When Al8In2N12ScY in Cm, No. 8 is calculated with DFT-PBE, the m_e* is 0.29 mₑ.
When CdCu2 (110) in I4/mmm, No. 139 (6.5 Å thick film) is calculated with DFT-PBE, the average nearest-neighbor distance ⟨d_NN⟩ is 2.569 Å, the extent of the slab's atomic coordinates along the surface normal is 4.719 Å and the shortest interatomic distance is 2.469 Å.
When a 2D sheet of BiSSe2Y in R3m, No. 160 (layer count 3) is calculated with PBE+D3(BJ) (remark: doubtful), the E_vac − E_F is 4.19 eV.
When a neutral C monovacancy (next to 3 Hf and 3 Ta) in C5Hf2Ta3 in C2/m, No. 12 (30-atom cell, μ_i = μ_i(pure element)) is calculated with DFT-PBEsol, the formation enthalpy is 0.92 eV.
When a Cl atom occupying a Se lattice site in MnSe in C2/m, No. 12 (+2% biaxial strain in the (11-20) plane, 1/18 doping) is calculated with AM05 (remark: doubtful: it includes the strain energy of another functional's geometry), the energy of substitution is 0.23 eV.
We ran DFT-PBEsol on the (100) surface of Hf3Ge2 in P4/mbm (7.1 Å film) and found that its N(E) within ~0.2 eV of E_F is 1.074 states/eV per atom.
When BaSrTi2O6 in Fm-3m is calculated with DFT-PBE, the m_e* is 0.55 mₑ.
We ran DFT-r2SCAN on Pb5S4Se (100) in C2/m, No. 12 (6.2 Å thick film) and found that its surface formation energy is 0.47 J m-2.